ZrSi2 (No. 63), 0.2 at.% excess Si / PBEsol + transition-state theory with r²SCAN vibrations (remark: the same calculation in r2SCAN missed its lab check on diffusion in compounds; a lower path may exist) / -d ln D/d(1/kBT) at 300 °C, D being the net-transport (not tracer) diffusivity of Zr along a: 3.15 eV / base-10 logarithm of the net-transport diffusion coefficient of zirconium along [100], as distinct from its tracer value, in cm²/s at 100 °C: -48.8 / base-10 logarithm of the net-transport diffusion coefficient of zirconium along [100], as distinct from its tracer value, in cm²/s at 300 °C: -33.9 / base-10 logarithm of the net-transport diffusion coefficient of zirconium along [100], as distinct from its tracer value, in cm²/s at 400 °C: -29.8
ZrAl (No. 63), stoichiometric crystal / PBEsol + transition-state theory with r²SCAN vibrations (remark: the same calculation in r2SCAN missed its lab check on diffusion in compounds; a lower path may exist) / local Arrhenius slope −kB ∂ln D/∂(1/T) at 300 °C for net-transport, non-tracer D of Zr along c: 3.81 eV / base-10 logarithm of the net-transport diffusion coefficient of zirconium along [001], as distinct from its tracer value, in cm²/s at 100 °C: -52.8 / base-10 logarithm of the net-transport diffusion coefficient of zirconium along [001], as distinct from its tracer value, in cm²/s at 300 °C: -34.8 / base-10 logarithm of the net-transport diffusion coefficient of zirconium along [001], as distinct from its tracer value, in cm²/s at 400 °C: -29.9